| compound | space group | system | functional | remark | result |
|---|---|---|---|---|---|
| Ca2TiIr3 | P63/mmc | neutral Ca-on-Ir antisite, 36-atom cell, from the pure elements | HSE06 | doubtful: it includes the strain energy of another functional's geometry | ΔEf 2.7 eV |
| In2S2Se | R-3m | nanosheet, 1-layer slab | HSE06+D3 | - | VBM depth below vacuum 7.1 eV |
| half-Heusler MgPdSb | F-43m | (110) face, 19.9 Å slab | SevenNet-l3i5 (machine-learned potential) | - | E_surf 0.7 J m-2 |
| Mn3Cr7FeSi5 | R3m | - | PBEsol | doubtful | theoretical density 6.656 g/cm3; mean nearest-neighbour (NN) spacing 2.400 angstrom; lattice constant a 7.998 angstrom; unit-cell parameter c 9.797 angstrom; mean nearest-neighbour (NN) distance of iron for a coordination number of 14 2.592 angstrom; mean nearest-neighbour (NN) distance of chromium for a coordination number of 14 2.615 angstrom |
| YTi2Ru3 | P4/mmm | (110) surface, 6.6 Å film | MACE-MPA-0 (machine-learned potential) | - | E_surf 1.8 J m-2 |
| Mg3Y3Zn2Al | P-62m | (10-10) face, 6.6 Å slab | r²SCAN | - | mean nearest-neighbour (NN) spacing 2.862 angstrom; slab thickness between the outermost nuclei 5.019 angstrom; minimum nearest-neighbour distance 2.797 angstrom |
| YNi6Ge6 | P6/mmm | (10-11) surface, 11.5 Å film | HISS | doubtful: it includes the strain energy of another functional's geometry | E_surf 1.4 J m-2 |
| Cd2Hg3S3Se2 | Imm2 | (010) face, 4.2 Å slab | PBEsol | - | E_surf 0.2 J m-2 |
| W4AlSe8 | F-43m | Br dopant on a Se site (4-fold site), 1/16 substitution | HISS | doubtful: the cells may differ in a second way, such as a distortion that only some of them made, so their differences needn't come from the stated change | N(E) within ~0.4 eV of EF 0.233 states/eV per atom |
| Ba4HfZrO8 | Cmmm | - | SCAN | doubtful | electron band mass 0.54 m_0 |
| Mg4ZrAg5 | P4/mmm | (110) surface, 8.9 Å film | r²SCAN | - | vacuum work function 4.0 eV |
| Al4N2PAs | P3m1 | - | rev-vdW-DF2 | - | N(E) within ~0.4 eV of EF 0.048 states/eV per atom |
| YNbO4 | I41/amd | - | PBEsol | - | formation energy from the elements -3.2 eV per atom |
| GeSi2N4 | P21/m | - | DD-PBE0 | - | computed largest energy gap near the Fermi level 5.788 eV; computed energy gap between occupied and unoccupied states 5.788 eV |
| Ga3Al3PAs5 | Pm | neutral Ga vacancy (next to 3 As and 1 P), 24-atom host supercell | PBEsol+D3 | - | computed largest energy gap near the Fermi level 0.920 eV; computed energy gap between occupied and unoccupied states 0.000 eV |
| ZnNi2Se4 | I41/amd | In dopant on a Zn site, 1/4 substitution | LDA | doubtful: it includes the strain energy of another functional's geometry | substitution energy E_sub 0.4 eV |
| Y2Cu2O5 | C2/m | (010) face, 3.9 Å slab | PBEsol | - | computed bandgap 0.2 eV |
| Zr2Ni2GeSb | I-42d | (110) surface, 8.4 Å film | PBEsol | - | computed bandgap 0.0 eV |
| CrSeI | Pmmn | nanosheet, 1-layer slab | rVV10 | - | maximum local spin moment 2.943 Bohr magnetons |
| MgInBi | Pnma | (001) face, 12.8 Å slab | HSE06 | - | computed bandgap 0.0 eV |
| Eu2Ca4Sn5Pb3 | C2 | - | PBEsol | - | magnetization M 1.0 Bohr magnetons per atom |
| Co3Al | P-6m2 | (11-20) face, 7.7 Å slab | MS-PBEl | - | magnetization M 1.2 Bohr magnetons per atom |
| IrRhNi2 | I-4m2 | Au dopant on a Rh site, 1/9 substitution | HSE12 | - | N(E) within ~0.4 eV of EF 0.625 states/eV per atom |
| CuAl2Se3I | Cm | (010) surface, 3.9 Å film | rev-vdW-DF2 | - | VBM depth below vacuum 5.4 eV |
| Mg5PdCu4 | P4/mmm | (110) face, 4.4 Å slab | HSE06 | - | vacuum work function 3.6 eV |
| Mg3La2Pd2 | C2/m | (100) face, 4.8 Å slab | HSE06 | doubtful: it includes the strain energy of another functional's geometry | E_surf 1.0 J m-2 |
| RhCo3Ni2Al6 | C2/m | (001) face, 18.3 Å slab | HSEsol | doubtful | vacuum work function 4.8 eV |
| K4NaAt5 | R-3m | (11-20) face, 10.0 Å slab | PBEsol | - | E_surf 0.2 J m-2 |
| ScAu2Al | Fm-3m | (110) face, 9.2 Å slab | PET-OMat-S (machine-learned potential) | - | E_surf 1.0 J m-2 |
| BaSr3Pd | Cmc21 | - | PBEsol | - | lowest Γ-point phonon frequency excluding acoustic modes (imaginary reported as negative) 30.90 cm⁻¹ |
| BaSiO3 | R-3m | - | rigid-ion Morse (force field) | - | K0 140 GPa |
| FeSi2 | Cmce | Ti dopant on a Fe site (site 2 of 2), 1/8 substitution | LDA | doubtful: it includes the strain energy of another functional's geometry | substitution energy E_sub 2.5 eV |